rVV10 predicts that substitutional S on the O site in monoclinic AgNCO [P2₁/m, No. 11] (sublattice concentration 1/8) (remark: doubtful: it relaxed to a cell whose proportions differ from the given one's by over 8%) has a substitution energy of 0.88 eV.
r²SCAN gives As substituting for O (1-fold site) in alpha-V2O5 [Pmmn] (1 in 20) a lattice constant a of 3.565 Å, a lattice constant b of 11.65 Å, a lattice constant c of 4.403 Å, a mean distance from the doped site to its nearest neighbour of 1.721 Å and a change in volume per atom of 2.483 %.
r²SCAN gives a (100)-oriented monoclinic InNa₅S₄ surface [P2₁/m, No. 11] (13.4 Å thick film) a surface energy of 0.44 J/m².
HSE predicts that K3Cd3OCl8 [P1] (far pair) (remark: doubtful) has a calculated widest gap near the Fermi level of 2.942 eV.
vdW-DF-cx predicts that a neutral Ge-site vacancy in rhombohedral Ni₃PtGeSi₃ [R3, No. 146] (cell size N_atoms = 32) has a density of states within about 0.4 eV of the Fermi level of 0.364 states/eV per atom.
GGA-PBEsol predicts that tetragonal NbNiO₄ [I4₁md, No. 109] has an elastic constant C33 of 378.6 GPa, an elastic constant C44 of 95.88 GPa, a largest spin moment on one atom of 0.769 μB, a Poisson's ratio (Hill average) of 0.311, a longitudinal speed of sound in a polycrystal of 7.341 km/s and a transverse speed of sound in a polycrystal of 3.841 km/s.
GGA-PBEsol predicts that substitutional Pd on the Mg site in antifluorite magnesium methanide (Pd doping level: 3.85%) (remark: doubtful: the moment doesn't fit the electron count, so bands are partly filled on this k-mesh) has a net spin moment of the cell of 1.331 μB and a largest spin moment on one atom of 0.233 μB.
PBEsol+DMFT gives substitutional Bi on the Te site (site 3 of 8) in trigonal VMoW₂Te₈ [P3m1, No. 156] (sublattice concentration 1/24) a largest lasting moment of a d shell in the paramagnet of 1.104 μB and a largest instantaneous moment of a d shell of 2.174 μB.
MACE-MPA-0 (machine-learned potential) predicts that cubic SnPdAgZr [F4̄3m, No. 216] has an energy of mixing from ZrPd2Sn and ZrAg2Sn in the Fm-3m structure of -25.34 meV/atom.
r²SCAN predicts that a neutral Zn vacancy (5-fold site) in Sc3Zn9Al2 [C2/m] (28-atom cell) has a density of states within about 0.4 eV of the Fermi level of 0.474 states/eV per atom.
GGA-PBEsol predicts that a (100)-oriented tetragonal Bi₂Zn₂Ba surface [I4/mmm, No. 139] (7.5 Å thick film) has a work function of 3.56 eV.
HSE gives substitutional Lu on the Nb site in ferroelectric lithium metaniobate (sublattice concentration 1/8) (remark: doubtful: it includes the strain energy of another functional's geometry) a substitution energy of 3.90 eV.
BLYP gives MgSc2ZrO [P4/mmm] a density of states within about 0.4 eV of the Fermi level of 0.664 states/eV per atom.
PET-OMAD-S (machine-learned potential) predicts that orthorhombic Bi₂Ca₂SrBaS [Fmm2, No. 42] has an energy of mixing from Sr2Ca2Bi2S and Ba2Ca2Bi2S in the I4/mmm structure of 1.357 meV/atom.
DFT-LDA gives a (112̄0)-oriented hexagonal AgAuSr surface [P6̄m2, No. 187] (9.4 Å thick film) (remark: doubtful) a work function of 3.34 eV.
HSE gives neutral interstitial Mg in monoclinic SnPb₃MgS₅ [Cm, No. 8] (relative to the pure elements, supercell of 30 atoms) a formation energy of 0.09 eV.